When ilmenite-type MnGeO3 (R-3) (+1.6% biaxial strain in the (0001) plane) is calculated with rigid-ion Morse (force field), the strain energy per atom is 6.987 meV/atom and the mean in-plane stress (negative in compression) is 6.515 GPa.
We ran PET-MAD-S 1.6 (machine-learned potential) on monoclinic Na6SnWO8 (sodium tin tungsten oxide) (P2) (ε_biax = +1.2% in the (001) plane) and found that its strain energy per atom is 2.004 meV/atom and its mean in-plane stress (negative in compression) is 2.153 GPa.